Crystal; System; Method; Remark; Result
polar orthorhombic (Pca21) Hf0.75Zr0.25O2 with Ca on 3.12% of the cation sites and compensating vacancies on 1.56% of the O sites; all stresses relaxed to zero, one SQS model Hf23Zr8CaO63, homogeneous (not domain-wall) switching with polar and spacer layers swapped; r2SCAN+rVV10; "not checked against measurements; another path to the same state is lower"; polarisation switching barrier 101.4 meV per formula unit
MoO2Br2* dissociation to MoOBr2* + O* on Al/Mo(110) with 14.3 Al atoms/nm²; in-plane cell area 1.12 nm²; rev-vdW-DF2; "this method missed its lab check on clean surfaces' barriers; an adsorbed state may be short-lived; it may split as it lands; the barrier may be far too high, as the top wasn't joined to the reactant; no saddle, as the path falls straight to the products"; top of the proposed energy profile, referenced to the adsorbed reactant 0.35 eV